Computed values

Formula; Space group; Functional; Remark; Result
ScMnSi; P-62m; DFT-r2SCAN; -; total magnetic moment per atom 0.0 μB/atom
Fe2ThB2; No. 139; DFT-r2SCAN; -; "maximum local moment m_max 1.58 μ_B; spontaneous magnetization 0.00 T; modulus of the electron spin polarization P(E_F) 0.00 %; energy change from FM to the most stable non-FM ordering -16 meV per magnetic atom"
CuHgCl4; P21/c; DFT-HSE06; -; theoretical band gap 2.4 eV
Fe18ReMo4VLu12; No. 164; a learned potential, on a structure that the potential relaxed and DFT didn't; -; "volume of the MLFF-optimized structure without DFT optimization 16.10 Å3/atom; MLIP formation energy (MLIP-relaxed structure, no DFT relaxation) -0.029 eV/atom; energy relative to competing phases from a machine-learning potential, on a geometry optimized with the potential but not with DFT 77 meV atom⁻¹"
ErY3Cu4Ge4; P-3m1; r2SCAN+rVV10; -; "shear modulus 58 GPa; Young modulus 146 GPa"
GaInEr2Cs4Br12; No. 2; DFT-HSE06; 4f levels left out; "theoretical smallest valence-to-conduction band separation at the same k-point 3.69 eV; theoretical electronic band gap E_g with SOC included 3.61 eV"
Ga2RuTi3Ge3; No. 4; DFT-r2SCAN; the magnetic order is undecided; "maximum local moment m_max 0.21 μ_B; spontaneous magnetization 0.03 T; modulus of the electron spin polarization P(E_F) 10 %; energy change from FM to the most stable non-FM ordering 0.0 meV per magnetic atom"
Al4MoC3; No. 156; DFT-r2SCAN; -; enthalpy of formation -0.2 eV/atom